Calculated properties

At the GGA-PBEsol level, S diffusion along the Σ5 (210)[001] symmetric tilt grain boundary in fcc Ag (remark: the same calculation in r2SCAN missed its lab check; may depend on the cell's width) shows a segregation energy, E_seg, with respect to the most stable bulk site in Ag (negative for attraction) of -0.64 eV.